DFT results

Experiment gives Ga2Se3 (Cc) a band gap of 1.98 eV (β, 300 K, electrical). Calculations on monoclinic Ga$_{2}$Se$_{3}$ with HSE06+D3 yield a calculated energy band gap of 2.2 eV.